DFT results

Crystal	Space group	System	Method	Result
Ti6SiC4	Cmcm	-	DFT (r2SCAN)	average interband ε_2 from 800 to 2500 nm 26.4; average C_abs/V of a small sphere in water (λ = 700–1350 nm) 5.3 μm² per μm³; average C_abs/V of a small sphere in water (λ = 400–700 nm) 11.8 μm² per μm³
sulvanite-type copper vanadium telluride	-	temperature: 300	derived from AMSET without the carriers' screening of phonons (r2SCAN's bands fitted to HSE06's, with spin-orbit coupling), and from the phonons' Boltzmann equation (r2SCAN)	p-type zT_max at 600 K with κ_lat extrapolated from 300 K 0.52
CuGaGe2P4	P-42m, #111	-	hybrid DFT (HSE06)	computed E_g^dir 0.93 eV
TlTe	Fm-3m	(100) surface	r2SCAN+rVV10	E_surf 0.3 J m-2
AlScSi	Cmcm, #63	-	DFT-PBEsol	bulk modulus B_0 93 GPa
BrReS3W	P-1, #2	-	r2SCAN+rVV10	mass density 7.67 g cm⁻³; energy relative to competing phases 133 meV per atom; cohesion energy 5.09 eV per atom; density of states at the Fermi level 0.15 per eV per atom
HfTiTa2Al3	P-6m2	-	DFT (r2SCAN)	net magnetic moment μ 0.0 μB/atom
AlIr3Y2	R-3m, #166	-	DFT (r2SCAN)	ΔH_f -1.0 eV per atom
BaPd3Sb4	Cmcm, #63	-	DFT (r2SCAN)	net magnetic moment μ 0.0 μB/atom
Nb5Sb2Si (100) surface	Pnma, #62	-	r2SCAN+rVV10	E_surf 1.7 J m-2
orthorhombic germanium(II) selenide	-	-	HSE06, on the structure from r2SCAN+rVV10	electronic contribution to the relative permittivity at the HSE06 level 12.29
chalcopyrite beryllium silicon nitride	I-42d, #122	-	GW (G0W0 from r2SCAN)	computed band gap 5.7 eV
Al5HfSiZr	Pmma, #51	-	DFT (r2SCAN)	mass density 5.30 g cm⁻³; energy relative to competing phases 74 meV per atom; cohesion energy 4.74 eV per atom; density of states at the Fermi level 0.23 per eV per atom
B3Cu3Pt6S14Si	P222_1, #17	-	DFT-PBEsol	average volume per atom 17 Å^3/atom
BiC2CsO6	C2/c, #15	-	rev-vdW-DF2	ΔH_f -1.6 eV per atom
BaCuF4	I4/mcm	-	r2SCAN+U	mass density 4.69 g cm⁻³; energy relative to competing phases 28 meV per atom